HSE06 on r²SCAN geometries gives an O atom (bonded to 1 In, 1 Ga and 1 Zn; 3.42 Å from the defect) at an O vacancy (charge +2; the missing O was bonded to 1 In and 2 Ga; nearest metals Ga at 2.1 Å, In at 2.1 Å, Ga at 2.6 Å, Ga at 3.0 Å and In at 3.5 Å) in amorphous In-Ga-Zn oxide (In:Ga:Zn = 1:4:1) (remark: such values missed their lab check; a learned potential made the glass) a ¹⁷O QCC (C_Q) of 4.95 MHz.

r²SCAN + T-matrix and Boltzmann transport predicts that a titanium dopant on a carbon site in 4H-SiC (space group P6_3mc) (4H polytype, hexagonal (h) C site, charge +1, 1 unpaired electron, Ti relaxed off the site, like an interstitial beside a vacancy, no free-carrier scattering, 1e20 defects/cm³) (remark: this method missed its lab check on dopants that give free carriers; the defect's scattering is probably a little low; leaves out scattering by the defect's spin or reorientation) has a κ_lat perpendicular to c at 300 K of 166 W/(m K) and a lattice contribution to the thermal conductivity in the c direction at 300 K of 150 W/(m K).

r²SCAN+rVV10 gives interstitial B at the coincidence interface of Si-terminated CoSi2(111) with two sheets of graphene (most stable interstitial site that displaces no host atom, one solute atom per 1.10 nm², matched at 3:7 surface cells, rotated by 10.9°, graphene strained by 0.1% and 0.1%) (remark: not checked against measurements; an idealized interface, with no sites tried inside the graphene; it's nearly two separate defects in one place) a segregation energy from its most stable form, which pushes one Co off its site into an interstice, in bulk CoSi2 (negative if bound) of -0.17 eV.

r²SCAN+rVV10 gives the AlN(0001) surface precovered with 3/4 ML OH and 1/4 ML H2O atop Al, with 4.0 HF per nm² then adsorbed (1.00 nm² cell) (remark: a rebuilt layer, which a real surface needn't reach; from a provisional projection; the polar slab has an unscreened field; the starting surface has a lower form) a mean ICOHP per F–Al bond, added F with 1 Al neighbours of -7.20 eV and a mean F-Al bond order (ICOBI) for added F bonded to 1 Al of 0.58.